Calculated properties

formula	space group	case	functional	remark	result
AgCa2GaSe4	I-42m	-	GGA-PBEsol	-	orientationally averaged effective hole mass (harmonic average) 2.168 m_e; elastic stiffness constant C11 46.52 GPa; elastic stiffness constant C12 42.12 GPa; elastic stiffness constant C13 40.20 GPa; elastic stiffness constant C33 56.65 GPa
orthorhombic Cs1 F7 Lu1 Sc1	#38	-	TASK	doubtful	orientationally averaged effective hole mass (harmonic average) 5.074 m_e
Na3CdH5	I4/mcm	-	r²SCAN	-	orientationally averaged effective hole mass (harmonic average) 1.050 m_e
tetragonal In1 N3 Sc1 Y1	#107	-	r²SCAN	-	orientationally averaged effective hole mass (harmonic average) 0.404 m_e
tetragonal Li2 O4 Rb1 V1	#121	-	BLYP	-	orientationally averaged effective hole mass (harmonic average) 2.043 m_e
orthorhombic Ag2 S2 Se2 Si1 Zn1	#42	-	r2SCAN+rVV10	-	orientationally averaged effective hole mass (harmonic average) 0.713 m_e
rhombohedral Ag2 Cs1 F6 Rh1	#148	-	MS2	doubtful	orientationally averaged effective hole mass (harmonic average) 6.582 m_e
rhombohedral ordered MgSe0.5Te0.5	#166	-	MN12-L	-	orientationally averaged effective hole mass (harmonic average) 0.410 m_e
cubic As1 La1 Pd1	#216	-	GGA-PBEsol	-	orientationally averaged effective hole mass (harmonic average) 0.171 m_e; Hill shear modulus 25.70 GPa; Hill-averaged Young's modulus 70.70 GPa; elastic stiffness constant C11 145.6 GPa; elastic stiffness constant C12 68.88 GPa
cubic As1 Li3 Se4	#215	-	SCAN+rVV10	doubtful	orientationally averaged effective hole mass (harmonic average) 1.472 m_e
rhombohedral Cd1 K4 N2	#166	-	r²SCAN	doubtful	orientationally averaged effective hole mass (harmonic average) 3.901 m_e
orthorhombic Ag1 Br4 Cu2 K1	#23	-	DFT-LDA	-	orientationally averaged effective hole mass (harmonic average) 1.217 m_e
monoclinic Mg1 Nb2 O6	#12	-	HLE16	-	orientationally averaged effective hole mass (harmonic average) 3.006 m_e
Mg2CdZnTe4	Pmm2	-	r2SCAN+D3(BJ)-ATM	-	orientationally averaged effective hole mass (harmonic average) 0.338 m_e
rhombohedral Al7 As3 P4	#160	-	r²SCAN	-	orientationally averaged effective hole mass (harmonic average) 0.333 m_e
orthorhombic Mg2 S1 Se2 Te1 Zn2	#25	-	GGA-PBEsol	doubtful	orientationally averaged effective hole mass (harmonic average) 0.497 m_e
trigonal O8 P2 Pb1 Zr1	#164	-	r²SCAN	doubtful	orientationally averaged effective hole mass (harmonic average) 4.834 m_e
tetragonal O1 Sb2 Sr4	#107	-	PBEsol+D3	doubtful	orientationally averaged effective hole mass (harmonic average) 0.275 m_e; Hill shear modulus 30.64 GPa; Hill-averaged Young's modulus 75.94 GPa; elastic stiffness constant C11 104.8 GPa; elastic stiffness constant C12 23.57 GPa
orthorhombic Ag1 Fr1 S1	#63	-	GGA-PBEsol	-	orientationally averaged effective hole mass (harmonic average) 0.445 m_e; Hill shear modulus 5.86 GPa; Hill-averaged Young's modulus 15.61 GPa; Poisson's ratio (Voigt–Reuss–Hill average) 0.333; polycrystalline P-wave velocity 2.081 km s⁻¹
trigonal Al1 Ge1 Sb1 Se1	#156	-	r2SCAN+D3(BJ)	doubtful	orientationally averaged effective hole mass (harmonic average) 0.252 m_e
rhombohedral Cl6 Rb3 Y1	#148	-	HISS	doubtful	orientationally averaged effective hole mass (harmonic average) 4.429 m_e
trigonal Ca1 Sn2 Te3	#164	-	GGA-PBEsol	-	orientationally averaged effective hole mass (harmonic average) 0.113 m_e; Hill shear modulus 26.47 GPa; Hill-averaged Young's modulus 66.33 GPa; elastic stiffness constant C11 77.54 GPa; elastic stiffness constant C12 20.78 GPa
orthorhombic In1 Li1 S2	#31	-	GGA-PBEsol	doubtful	orientationally averaged effective hole mass (harmonic average) 1.181 m_e
Li2Mg2AsP	P-4m2	1 + 1 superlattice	MN12-L	-	orientationally averaged effective hole mass (harmonic average) 0.446 m_e
Al4SbBi3	P-43m	-	DFT-LDA	doubtful: the gap is so narrow that the bands may be inverted	orientationally averaged effective hole mass (harmonic average) 0.046 m_e
tetragonal Al2 B1 In1 Sb4	#82	-	r²SCAN	-	orientationally averaged effective hole mass (harmonic average) 0.149 m_e
trigonal Cu2 Lu1 O4 Sc1	#164	-	LDA+U	doubtful	orientationally averaged effective hole mass (harmonic average) 5.388 m_e
Pt2Se2ClF3	P1	-	r2SCAN+rVV10	-	orientationally averaged effective hole mass (harmonic average) 2.095 m_e; Hill shear modulus 13.33 GPa; Hill-averaged Young's modulus 34.30 GPa; Poisson's ratio (Voigt–Reuss–Hill average) 0.287
rhombohedral C4 Hf1 Si3	#160	-	GGA-PBEsol	-	orientationally averaged effective hole mass (harmonic average) 0.679 m_e
monoclinic Cl1 I1 Sb2 Se2	#12	-	rVV10	-	orientationally averaged effective hole mass (harmonic average) 0.348 m_e; Hill shear modulus 8.27 GPa; Hill-averaged Young's modulus 22.48 GPa; highest Gamma-point phonon wavenumber of the calculated cell 206.9 1/cm; enthalpy of mixing ΔH_mix from the R-3m end members SbSeCl and SbSeI -0.827 meV/atom; Poisson's ratio (Voigt–Reuss–Hill average) 0.359
monoclinic Ge2 Pt1 S3 Se3	#8	-	r2SCAN+rVV10	-	orientationally averaged effective hole mass (harmonic average) 0.448 m_e; highest Gamma-point phonon wavenumber of the calculated cell 341.4 1/cm; enthalpy of mixing ΔH_mix from the C2/m end members Ge2PtS6 and Ge2PtSe6 15.89 meV/atom
trigonal K2 P2 Pb1 Sn1	#156	-	r²SCAN	-	orientationally averaged effective hole mass (harmonic average) 0.465 m_e